bare Ru(0001), reaction CoCp2 → C10H9Co* + H* (by C-H scission; CoCp2 = bis(cyclopentadienyl)cobalt) at a full inhibitor layer of acetylacetone (enol) (bound by Hacac → C5H7O2* + ½ H2; 2.5 per nm²), 1.57 nm² cell, gas at 10 Pa | transition-state theory on r²SCAN+rVV10 (remark: not checked against measurements; an unconfirmed saddle; the inhibitors move aside, over an unknown barrier; with estimated vibrations) | Arrhenius activation energy of the reaction from the adsorbed state at 250 °C: 0.70 eV | log10 of the first-order pre-exponential factor for reaction of the adsorbed species in s⁻¹ at 250 °C: 11.7 | base-10 logarithm of the unimolecular rate constant from the adsorbed state in s⁻¹ at 250 °C: 5.0 | log10 of the reverse rate constant in s⁻¹ at 250 °C: 9.5 | lg of the reactive collision probability at the surface at 250 °C: -4.0
amorphous HfO$_{2}$ with 6.7×10¹⁴ OH/cm², reaction C8H18O3P* + H2O → OctPO3H2 + OH* at a full inhibitor layer of octylphosphonic acid (bound by OctPO3H2 + OH* → PC8H17O3* + H* + H2O; 5.0 per nm²), 1.19 nm² cell, gas at 10 Pa | transition-state theory on rev-vdW-DF2//r²SCAN+rVV10 (remark: r2SCAN+rVV10 missed its lab check on layers' densities and losses; a higher saddle may lie on the way; an unconfirmed saddle; one patch of a glass that a learned potential made; other bonds change too; the top comes before the co-reactant splits; with estimated vibrations) | Arrhenius activation energy of the reaction from the adsorbed state at 250 °C: 0.58 eV | base-10 logarithm of the unimolecular rate constant from the adsorbed state in s⁻¹ at 250 °C: 9.4 | log10 of the reverse rate constant in s⁻¹ at 250 °C: 12.7 | lg of the reactive collision probability at the surface at 250 °C: -8.4
c(2×2)-Cl phase on Cu(100), half a monolayer in the fourfold hollow sites, reaction RuO4 → RuO3(Cl)* + O* (insertion of its Ru=O into the surface's bond to Cl, with what it took from the surface in brackets, in which further bonds part too), 1.01 nm² cell, gas at 10 Pa | transition-state theory on rev-vdW-DF2//r²SCAN+rVV10 (remark: this method missed its lab check on sticking probabilities; a higher saddle may lie on the way; the saddle may be that of another motion) | Arrhenius activation energy of the reaction from the adsorbed state at 250 °C: 1.29 eV | base-10 logarithm of the unimolecular rate constant from the adsorbed state in s⁻¹ at 250 °C: -2.1 | log10(r$_{fwd}$ / s⁻¹) per site at 250 °C, reverse reaction neglected: -11.1
amorphous SiO2 with 4.1 OH per nm², reaction [C2H3O2]* + CoCp(CO)2 → [C2H3O2]Co(C5H5)(CO)* + CO (CoCp(CO)2 = dicarbonyl(cyclopentadienyl)cobalt) at a full inhibitor layer of acetic acid (bound by AcOH + OH* → C2H3O2* + H2O; 3.4 per nm²), less one molecule per cell,, 1.45 nm² cell, gas at 10 Pa | transition-state theory on rev-vdW-DF2//r²SCAN+rVV10 (remark: not checked against measurements; an unconfirmed saddle; one patch of a glass that a learned potential made; the slab has a lower form; with estimated vibrations) | Arrhenius activation energy of the reaction from the adsorbed state at 250 °C: 1.91 eV | base-10 logarithm of the unimolecular rate constant from the adsorbed state in s⁻¹ at 250 °C: -5.6 | log10 of the reverse rate constant in s⁻¹ at 250 °C: 9.3 | lg of the reactive collision probability at the surface at 250 °C: -18.0
TiN(111), with a full layer of O in the places of the next N, and H on one O in three, reaction O-H* + Hf(NMe2)4 → O-Hf(NMe2)3* + HNMe2 (Hf(NMe2)4 = tetrakis(dimethylamido)hafnium) at a full inhibitor layer of 3-hexyne (bound by hexyne + H* → C6H11*; 3.1 per nm²), less one molecule per cell,, 1.62 nm² cell, gas at 10 Pa | transition-state theory on rev-vdW-DF2//r²SCAN+rVV10 (remark: not checked against measurements; from a constrained structure, not a true saddle; with estimated vibrations) | Arrhenius activation energy of the reaction from the adsorbed state at 250 °C: 1.72 eV | base-10 logarithm of the unimolecular rate constant from the adsorbed state in s⁻¹ at 250 °C: -6.6 | lg of the reactive collision probability at the surface at 250 °C: -21.6
clean W(110), reaction LaCp3 → C15H14La* + H* (by C-H scission; LaCp3 = tris(cyclopentadienyl)lanthanum) at a full inhibitor layer of (dimethylamino)trimethylsilane (bound by SiMe3(NMe2) → SiC5H14N* + ½ H2; 2.0 per nm²), less one molecule per cell,, 1.48 nm² cell, gas at 10 Pa | transition-state theory on rev-vdW-DF2//r²SCAN+rVV10 (remark: not checked against measurements; a higher saddle may lie on the way; an unconfirmed saddle; with estimated vibrations) | Arrhenius activation energy of the reaction from the adsorbed state at 250 °C: 0.52 eV | base-10 logarithm of the unimolecular rate constant from the adsorbed state in s⁻¹ at 250 °C: 8.1 | log10 of the reverse rate constant in s⁻¹ at 250 °C: 1.1 | lg of the reactive collision probability at the surface at 250 °C: 0.0
a-Si$_{3}$N$_{4}$ slab terminated by NH$_{2}$ (4.3 nm⁻²) and NH (4.3 nm⁻²), reaction C2H2N3* + H2O → triazole + OH* at a full inhibitor layer of 1,2,4-triazole (bound by triazole + NH2* → C2H2N3* + NH3; 3.4 per nm²), 1.16 nm² cell, gas at 10 Pa | transition-state theory on HSE06-D3(BJ)//r²SCAN+rVV10 (remark: r2SCAN+rVV10 missed its lab check on layers' densities and losses; a higher saddle may lie on the way; a lower path may exist; its edge-sharing tetrahedra may be unusually reactive; one patch of a glass that a learned potential made; the slab has a lower form) | Arrhenius activation energy of the reaction from the adsorbed state at 250 °C: 2.34 eV | base-10 logarithm of the unimolecular rate constant from the adsorbed state in s⁻¹ at 250 °C: -10.5 | log10 of the reverse rate constant in s⁻¹ at 250 °C: -16.6 | lg of the reactive collision probability at the surface at 250 °C: -21.6
Si$_{0.5}$Ge$_{0.5}$(100)-(2×1) with the dangling bond of each dimer atom saturated by one H, reaction Ru(dmbd)(CO)3 → Ru(dmbd)(CO)2* + CO (Ru(dmbd)(CO)3 = tricarbonyl(2,3-dimethylbutadiene)ruthenium), 1.22 nm² cell, gas at 10 Pa | transition-state theory on optB88-vdW//r²SCAN+rVV10 (remark: r2SCAN+rVV10 missed its lab check on sticking probabilities; one random arrangement of the alloy; with estimated vibrations) | Arrhenius activation energy of the reaction from the adsorbed state at 250 °C: 1.49 eV | base-10 logarithm of the unimolecular rate constant from the adsorbed state in s⁻¹ at 250 °C: -0.7 | log10 of the reverse rate constant in s⁻¹ at 250 °C: 5.7 | lg of the reactive collision probability at the surface at 250 °C: -12.5
disordered RuO2 layer on Ru(0001), with 3.8 OH per nm² (a model of ruthenium's native oxide), reaction [C4H11O3P]* + Ru(tmm)(CO)3 → [C4H11O3P]Ru(tmm)(CO)2* + CO (Ru(tmm)(CO)3 = tricarbonyl(trimethylenemethane)ruthenium) at a full inhibitor layer of butylphosphonic acid (bound by BuPO3H2 + OH* → PC4H10O3* + H2O; 3.8 per nm²), 1.57 nm² cell, gas at 10 Pa | transition-state theory on optB88-vdW//r²SCAN+rVV10 (remark: not checked against measurements; its electronic state is in doubt; one patch of a glass that a learned potential made; with estimated vibrations) | Arrhenius activation energy of the reaction from the adsorbed state at 250 °C: 1.86 eV | base-10 logarithm of the unimolecular rate constant from the adsorbed state in s⁻¹ at 250 °C: -5.1 | log10 of the reverse rate constant in s⁻¹ at 250 °C: 6.3 | Arrhenius desorption energy E$_{des}$ of the gaseous product, T = 250 °C: 0.48 eV | base-10 logarithm of the product desorption rate constant in s⁻¹ at 250 °C: 9.7 | lg of the reactive collision probability at the surface at 250 °C: -15.3
amorphous Ta2O5 with 4.7 OH per nm², carrying the product of O-H* + Ru(acac)2(CO)2 → O-Ru(acac)(CO)2* + Hacac, reaction Ru(acac)(CO)2* + H2 → RuH(CO)2* + Hacac, 1.27 nm² cell, gas at 10 Pa | transition-state theory on rev-vdW-DF2//r²SCAN+rVV10 (remark: not checked against measurements; a lower path may exist; one patch of a glass that a learned potential made; the precursor's own reaction is doubtful; the reference surface relaxed to a lower form; the slab has a lower form) | Arrhenius activation energy of the reaction from the adsorbed state at 250 °C: 1.68 eV | base-10 logarithm of the unimolecular rate constant from the adsorbed state in s⁻¹ at 250 °C: -5.6 | log10 of the reverse rate constant in s⁻¹ at 250 °C: 1.6 | lg of the reactive collision probability at the surface at 250 °C: -18.1
Mo native oxide, modeled as a-MoO$_{3}$ with 4.1 OH/nm², reaction O-H* + MoCl5 → O-MoCl4* + HCl at a full inhibitor layer of acetic acid (bound by AcOH + OH* → C2H3O2* + H2O; 4.1 per nm²), less one molecule per cell,, 1.46 nm² cell, gas at 10 Pa | transition-state theory on optB88-vdW//r²SCAN+rVV10 (remark: not checked against measurements; from a constrained structure, not a true saddle; one patch of a glass that a learned potential made; the products lie above the transition state; the reference layer relaxed to a lower form; with estimated vibrations) | Arrhenius activation energy of the reaction from the adsorbed state at 400 °C: 0.45 eV | base-10 logarithm of the unimolecular rate constant from the adsorbed state in s⁻¹ at 400 °C: 9.9